Computed values

We ran r²SCAN ΔSCF on r²SCAN+rVV10 geometries on a surface Mo atom (bonded to 10 Mo, and to 2 Cl and Mo of the adsorbate; 0.1 Å above the adsorbate-free surface's top heavy atom) beside the adsorbed product of the step MoOCl4 → MoOCl3* + Cl* on pristine Mo(110) (θ = 0.89 nm⁻²) (remark: its lab check passed, but had no case like this; the product may have lower forms) and found that its Mo 3d5/2 BE (vs. EF, one-point calibration to experiment) is 227.85 eV, its Mo 3d5/2 relative binding energy (substrate line set to zero) is -0.04 eV, its initial-state contribution to the Mo 3d5/2 core-level shift relative to the substrate peak is 0.06 eV and its final-state relaxation term in BE(Mo 3d5/2) − BE(substrate Mo 3d5/2) is -0.10 eV.